First-principles data

r2SCAN+U shifted to the HSE06 gap predicts that YVO3 [Imma] has a RI at 589 nm (along a) of 2.44, a RI at 589 nm (along b) of 2.10 and a refractive index along the c axis at 589 nm of 2.50.

r2SCAN+rVV10 shifted to the HSE06 gap gives Cs2SnI4 [I4/mmm] a n_⊥c (λ = 589 nm) of 2.54 and a refractive index along the c axis at 589 nm of 2.21.

r2SCAN+U shifted to the HSE06 gap predicts that Cl2 Ni1 O6 Se2 Sr2 [#14] has a refractive index at 589 nm normal to the ab plane of 1.81, a RI at 589 nm (along a) of 1.90 and a RI at 589 nm (along b) of 1.90.

r2SCAN shifted to the HSE06 gap predicts that Na4CaP6O18 [C2/c] has a refractive index for 589 nm light polarised at an angle of 46° to the a-axis of 1.55, a RI at 589 nm (along b) of 1.55 and a n (λ = 589 nm, E at 40° to c) of 1.58. Experiment gives Na4CaP6O18 (phase not stated) a refractive index of 1.581 (at 589 nm, greatest principal value).

r2SCAN shifted to the HSE06 gap predicts that CdZn2O3 [Cc] has a n (λ = 589 nm, E at 28° to c) of 2.29, a refractive index for 589 nm light polarised at an angle of 47° to the a-axis of 2.29 and a RI at 589 nm (along b) of 2.30.

r2SCAN shifted to the HSE06 gap predicts that Cl2 O8 Pr2 Ti3 [#60] has a RI at 589 nm (along a) of 2.12, a RI at 589 nm (along b) of 2.10 and a refractive index along the c axis at 589 nm of 2.14.

r2SCAN shifted to the HSE06 gap predicts that the calcium iridium phosphide CaIr2P2 [#154] has a n_⊥c (λ = 589 nm) of 4.20 and a refractive index along the c axis at 589 nm of 3.66.

r2SCAN shifted to the HSE06 gap predicts that Ge1 O5 Sc2 [#15] has a n (λ = 589 nm, E at 19° to c) of 1.86, a refractive index for 589 nm light polarised at an angle of 15° to the a-axis of 1.88 and a RI at 589 nm (along b) of 1.88.

r2SCAN shifted to the HSE06 gap gives LiCaNb2O6F [I-4m2] a n_⊥c (λ = 589 nm) of 2.00 and a refractive index along the c axis at 589 nm of 1.98.

r2SCAN+rVV10 shifted to the HSE06 gap gives Br1 S1 Tl3 [#12] a refractive index for 589 nm light polarised at an angle of 40° to the a-axis of 3.31, a n (λ = 589 nm, E at 26° to c) of 3.45 and a RI at 589 nm (along b) of 3.91.

r2SCAN+rVV10 shifted to the HSE06 gap gives (H5O2)(BF4) [P21/c] a n(589 nm) for E ⊥ bc of 1.36, a refractive index along the c axis at 589 nm of 1.37 and a RI at 589 nm (along b) of 1.38.

r2SCAN shifted to the HSE06 gap gives Cu1 K1 O8 S2 [#2] a n (λ = 589 nm, E at 47° to c) of 1.69, a refractive index for 589 nm light polarised at an angle of 41° to the a-axis of 2.99 and a principal refractive index at 589 nm (33° from b) of 3.68.

r2SCAN+U shifted to the HSE06 gap gives Ba5Sm8Mn4O21 [I4/m] a n_⊥c (λ = 589 nm) of 2.07 and a refractive index along the c axis at 589 nm of 2.04.

r2SCAN shifted to the HSE06 gap gives TlYP2S6 [P21] a RI at 589 nm (along b) of 2.52, a refractive index for 589 nm light polarised at an angle of 38° to the a-axis of 2.56 and a n (λ = 589 nm, E at 41° to c) of 2.61.

r2SCAN+rVV10 shifted to the HSE06 gap predicts that Cr1 Fr1 P2 S7 [#5] has a refractive index at 589 nm normal to the ab plane of 2.21, a RI at 589 nm (along b) of 2.38 and a RI at 589 nm (along a) of 2.44.

r2SCAN shifted to the HSE06 gap gives Bi2WO6 [Pca21] a RI at 589 nm (along a) of 2.43, a RI at 589 nm (along b) of 2.45 and a refractive index along the c axis at 589 nm of 2.39.

r2SCAN shifted to the HSE06 gap gives FeAsP [P2/m] a RI at 589 nm (along b) of 4.41, a refractive index for 589 nm light polarised at an angle of 8° to the a-axis of 4.69 and a refractive index at 589 nm nearly normal to the ab plane of 5.11.

r2SCAN+U shifted to the HSE06 gap predicts that AgMoF6 [P-1] has a refractive index for 589 nm light polarised at an angle of 40° to the a-axis of 1.82, a principal refractive index at 589 nm (6° from b) of 1.95 and a n (λ = 589 nm, E at 43° to c) of 2.05.

r2SCAN+rVV10 shifted to the HSE06 gap predicts that C20H12F4N2 [#14] has a RI at 589 nm (along b) of 1.71, a n (λ = 589 nm, E at 26° to c) of 1.90 and a refractive index for 589 nm light polarised at an angle of 20° to the a-axis of 2.65.

r2SCAN shifted to the HSE06 gap gives the sodium manganese indium sulfide Na3Mn2InS6 [#2] a n (λ = 589 nm, E at 56° to c) of 2.21, a n (λ = 589 nm, E at 43° to c) of 2.81 and a refractive index for 589 nm light polarised at an angle of 32° to the a-axis of 3.24.

r2SCAN+rVV10 shifted to the HSE06 gap gives Br6 Np1 Sb1 [#5] a refractive index at 589 nm nearly normal to the ab plane of 2.07, a refractive index for 589 nm light polarised at an angle of 30° to the a-axis of 2.14 and a principal refractive index at 589 nm (30° from b) of 2.17.

r2SCAN shifted to the HSE06 gap predicts that Tl2Np2O7 [C2/m] has a RI at 589 nm (along b) of 2.09, a refractive index at 589 nm nearly normal to the ab plane of 2.27 and a refractive index for 589 nm light polarised at an angle of 10° to the a-axis of 2.33.

r2SCAN+rVV10 shifted to the HSE06 gap predicts that Br8 H2 K1 Np1 [#2] has a n (λ = 589 nm, E at 42° to c) of 2.04, a refractive index at 589 nm nearly normal to the ac plane of 2.13 and a refractive index for 589 nm light polarised at an angle of 45° to the a-axis of 2.16.

r2SCAN+rVV10 shifted to the HSE06 gap predicts that C4H4Br2CuN8O6 [P21/c] has a n (λ = 589 nm, E at 5° to c) of 1.77, a RI at 589 nm (along b) of 1.78 and a refractive index nearly perpendicular to (100) at a wavelength of 589 nm of 1.95.

r2SCAN+rVV10 shifted to the HSE06 gap predicts that the barium indium telluride BaIn2Te4 [#66] has a RI at 589 nm (along a) of 3.39, a RI at 589 nm (along b) of 3.01 and a refractive index along the c axis at 589 nm of 3.02.

r2SCAN shifted to the HSE06 gap predicts that Ag1 F1 Pb1 Se1 [#129] has a n_⊥c (λ = 589 nm) of 3.63 and a refractive index along the c axis at 589 nm of 2.94.

r2SCAN+rVV10 shifted to the HSE06 gap gives the potassium plutonium bromide KPuBr5 [#15] a n (λ = 589 nm, E at 23° to c) of 1.98, a RI at 589 nm (along b) of 2.37 and a refractive index for 589 nm light polarised at an angle of 46° to the a-axis of 2.68.

r2SCAN shifted to the HSE06 gap gives the barium samarium platinum oxide BaSm2PtO5 [#127] a n_⊥c (λ = 589 nm) of 2.26 and a refractive index along the c axis at 589 nm of 2.31.

r2SCAN+U shifted to the HSE06 gap gives Ni3(SeO3)3·H2O [#2] a n (λ = 589 nm, E at 31° to c) of 1.86, a principal refractive index at 589 nm (60° from b) of 1.89 and a refractive index for 589 nm light polarised at an angle of 29° to the a-axis of 1.93.

r2SCAN shifted to the HSE06 gap gives the barium lutetium oxide Ba3Lu2O6 [#139] a n_⊥c (λ = 589 nm) of 1.96 and a refractive index along the c axis at 589 nm of 2.05.

r2SCAN+rVV10 shifted to the HSE06 gap predicts that Rb2 S2 Se1 Sn2 [#12] has a refractive index for 589 nm light polarised at an angle of 21° to the a-axis of 2.42, a n (λ = 589 nm, E at 52° to c) of 3.20 and a RI at 589 nm (along b) of 3.45.

r2SCAN+rVV10 shifted to the HSE06 gap predicts that the cesium lanthanum bismuth selenide Cs2LaBiSe4 [#10] has a refractive index at 589 nm nearly normal to the ab plane of 2.66, a refractive index for 589 nm light polarised at an angle of 6° to the a-axis of 2.89 and a RI at 589 nm (along b) of 2.98.